Simulation summary

Crystal  Symmetry  Method  Remark  Energy of mixing ΔE_mix (reference states: SeICl and SeIBr, both in space group P1) [meV/atom]
ordered SeIBr0.25Cl0.75  P1, #1  DFT (LDA)  doubtful: it includes the strain energy of another functional's geometry  2.609